Calculated properties

derived from the RPA on the volume (on r2SCAN's orbitals) gives ThMg2Si2 (space group #123) a RPA partial density of Th of 3.78 g cm⁻³. derived from the RPA on the volume (on r2SCAN's orbitals) gives YTh2B6C3 (space group #191) a RPA partial density of Th of 5.46 g cm⁻³. derived from the RPA on the volume (on r2SCAN's orbitals) predicts that Th3Al2C2 (space group #139) has a RPA partial density of Th of 7.84 g cm⁻³. derived from the RPA on the volume (on r2SCAN's orbitals) gives ThMn2Ge2 (space group #139) a RPA partial density of Th of 4.15 g cm⁻³. derived from the RPA on the volume (on r2SCAN's orbitals) predicts that CrB-type ThRu has a RPA partial density of Th of 8.56 g cm⁻³.